{"formula": "TiW2NbSi4", "sg": "Pmm2", "xc": "WC", "remark": "doubtful: it includes the strain energy of another functional's geometry", "E_form [eV/atom]": -0.28}
{"formula": "In3P2As", "sg": "P63mc", "xc": "r2SCAN+rVV10", "remark": "doubtful: it includes the strain energy of another functional's geometry", "E_form [eV/atom]": -0.34}
{"formula": "Ca2IrO4", "sg": "Cmce", "xc": "r²SCAN", "E_form [eV/atom]": -2.22}
{"formula": "ThAs2", "sg": "P4/nmm", "xc": "GGA-PBEsol", "E_form [eV/atom]": -1.06}
{"formula": "MgCdInGa3O8", "sg": "R3m", "xc": "GGA-PBEsol", "E_form [eV/atom]": -1.91}
{"formula": "MnGa4", "sg": "Im-3m", "xc": "MACE-MPA-0 (machine-learned potential)", "E_form [eV/atom]": -0.21}
{"formula": "spinel CuCo2Se4", "sg": "Fd-3m", "xc": "DFT-LDA", "E_form [eV/atom]": -0.38}
{"formula": "platinum dibismuthide", "sg": "P31m", "xc": "GGA-PBE", "E_form [eV/atom]": -0.19}
{"formula": "In3As2Sb", "sg": "Cm", "xc": "SevenNet-0 (machine-learned potential)", "E_form [eV/atom]": -0.18}
{"formula": "magnesium plumbide", "sg": "Fm-3m", "measured": "formation enthalpy -52.72 kJ/mol", "xc": "MACE-MPA-0 (machine-learned potential)", "E_form [eV/atom]": -0.05}
{"formula": "SnGe4C", "sg": "P3m1", "xc": "GGA-PBE", "remark": "doubtful: it includes the strain energy of another functional's geometry", "E_form [eV/atom]": 0.53}
{"formula": "Mn3Ga", "sg": "Pm-3m", "xc": "MACE-MPA-0 (machine-learned potential)", "E_form [eV/atom]": -0.08}
{"formula": "Na3AgNiO3", "sg": "Cc", "xc": "PBE+U", "E_form [eV/atom]": -1.15}
{"formula": "MgLaLuSe4", "sg": "I4mm", "xc": "GGA-PBEsol", "E_form [eV/atom]": -1.40}
{"formula": "ordered Sn0.2Si0.3Ge0.5", "sg": "I-4m2", "xc": "GGA-PBEsol", "E_form [eV/atom]": 0.07}
{"formula": "Ga6AlP2As5", "sg": "Cm", "xc": "PET-OMAD-S (machine-learned potential)", "E_form [eV/atom]": -0.35}
{"formula": "ZrNbSi2", "sg": "Pmmm", "xc": "DFT-LDA", "E_form [eV/atom]": -0.49}
{"formula": "In6O", "sg": "R-3m", "xc": "DFT-LDA", "remark": "doubtful: it includes the strain energy of another functional's geometry", "E_form [eV/atom]": -0.18}
{"formula": "Zr2TiWSi4", "sg": "Pmm2", "xc": "optB88-vdW", "remark": "doubtful: it includes the strain energy of another functional's geometry", "E_form [eV/atom]": -0.34}
{"formula": "GeSb2S2Te2", "sg": "R3m", "xc": "r2SCAN+rVV10", "remark": "doubtful: it includes the strain energy of another functional's geometry", "E_form [eV/atom]": -0.13}
{"formula": "ordered Cd0.4Zn0.6O", "sg": "R3m", "xc": "DFT-LDA", "remark": "doubtful: it includes the strain energy of another functional's geometry", "E_form [eV/atom]": -1.37}
{"formula": "TiNbN2", "sg": "I41/amd", "xc": "PET-OMAD-S (machine-learned potential)", "E_form [eV/atom]": -1.57}
{"formula": "Pd3Co3Si2", "sg": "Pmmm", "xc": "BLYP", "E_form [eV/atom]": -0.06}
{"formula": "Au2ZnSiSe4", "sg": "I-4", "xc": "GGA-PBEsol", "E_form [eV/atom]": -0.22}